{"compound": "Ba2Ag3GaAl4", "space_group": "P-4m2, tetragonal", "system": "Mg-on-Ag substitution (MgAg) (4-fold site), 8.33% Mg", "method": "PBEsol+SOC", "density of states within about 0.4 eV of the Fermi energy [states/eV per atom]": 0.566}